Calculations on P substituting for S (P_S) (next to 3 Sn) in WSn₃S₄Se₄ (R3m) (on 1 of 8 sublattice sites) with PBEsol yield a ΔE_sub of 1.4 eV.